First-principles data

NbO2F (space group Cc), at 300 K; r2SCAN meta-GGA; lattice thermal conductivity κL: 3.3 W m⁻¹ K⁻¹; lattice thermal conductivity κ_pure of isotopically pure material: 3.3 W m⁻¹ K⁻¹; lattice thermal conductivity of a polycrystal with 100 nm grains: 3.1 W m⁻¹ K⁻¹; lattice thermal diffusivity: 1.5 mm²/s; constant-volume volumetric heat capacity ρc_v: 2.20 MJ/(m³ K); anharmonic phonon linewidth as a percentage of phonon frequency (weighted by heat capacity): 4.6
BiMgO(AsO4) (space group P-1), at 600 K; r2SCAN meta-GGA; κL along a: 2.3 W m⁻¹ K⁻¹; κph ∥ b: 2.2 W m⁻¹ K⁻¹; LTC along the c-axis: 2.3 W m⁻¹ K⁻¹